Calculated properties

[DFT-r2SCAN] In6N3PAs2 (space group P3m1), P3m1 order with 8% unlike pairs: computed VBM–CBM gap = 0.00 eV
[DFT-r2SCAN] VZnGa (space group P6₃/mmc), at 3 gigapascals: average DOS within approximately ±0.2 eV of the Fermi level = 0.561 states/eV per atom, spin polarisation in the vicinity of the Fermi level = 11.51 %, largest atomic spin magnetic moment = 1.525 μB
[PBEsol+DMFT] Pt2Cu2Mn (space group R-3m), on the lattice of Pt2Cu2Al: maximum PM-phase persistent d-shell moment = 3.644 μB, maximum instantaneous local moment of a d shell = 3.781 μB
[M11] BaLaAlS₄ (space group P2₁/m): computed smallest valence-to-conduction band gap at the same k-point = 7.647 eV